We ran DFT (r2SCAN) on a Ga atom (bonded to 4 O; 3.30 Å from the defect) at an O vacancy (charge +2; the missing O was bonded to 3 Ga; nearest metals Ga at 1.8 Å, Ga at 2.4 Å, Ga at 2.6 Å, Ga at 2.9 Å and Ga at 3.3 Å) in amorphous Ga-Zn oxide (Ga:Zn = 5:1) (remark: not checked against measurements; a learned potential made the glass; includes a lasting rearrangement of the glass; without the cell's charged background, about 0.2 eV higher per unit of positive charge; with the core hole its sign may differ) and found that its initial-state Ga 1s binding-energy shift (relative to its element's mean in the defect-free film) is 0.39 eV and its initial-state Ga 1s binding-energy shift (relative to the same atom without the defect) is 0.12 eV.
We ran DFT (r2SCAN) on a Ga atom (with a share of the trapped electrons; neighbours O at 1.93, 1.98 and 1.98 Å; nearest metal In at 2.66 Å; 1.83 Å from the defect) at an O vacancy (charge 0; the missing O was bonded to 1 In and 2 Ga; nearest metals In at 1.8 Å, Ga at 1.8 Å, Ga at 3.0 Å, Ga at 3.1 Å and Ga at 3.5 Å) in In-Ga-O in the amorphous phase (In:Ga at. ratio 1:5) (remark: not checked against measurements; a learned potential made the glass; with the core hole its sign may differ) and found that its initial-state Ga 1s binding-energy shift (relative to its element's mean in the defect-free film) is 0.55 eV and its initial-state Ga 1s binding-energy shift (relative to the same atom without the defect) is -0.22 eV.
We ran DFT (r2SCAN) on a Ga atom (with a share of the trapped electrons; neighbours O at 1.88, 2.01, 2.04 and 2.34 Å; nearest metal Ga at 2.64 Å; 1.67 Å from the defect) at an O vacancy (charge 0; the missing O was bonded to 3 Ga; nearest metals Ga at 1.7 Å, Ga at 1.7 Å, Ga at 2.1 Å, Ga at 3.1 Å and Ga at 3.2 Å) in amorphous Ga2O3 (remark: not checked against measurements; a learned potential made the glass; with the core hole its sign may differ) and found that its initial-state Ga 1s binding-energy shift (relative to its element's mean in the defect-free film) is -0.19 eV and its initial-state Ga 1s binding-energy shift (relative to the same atom without the defect) is -0.02 eV.